Computed values

formula; space group; case; functional; monolayer CBM Be(s) fraction [%]; monolayer CBM Be(p) fraction [%]; monolayer CBM Cl(s) fraction [%]; monolayer CBM Cl(p) fraction [%]; monolayer CBM H(s) fraction [%]
BeHCl; C222₁, No. 20; orbitals: Be Cl H; r²SCAN+rVV10; 10; 68; 12; 3; 1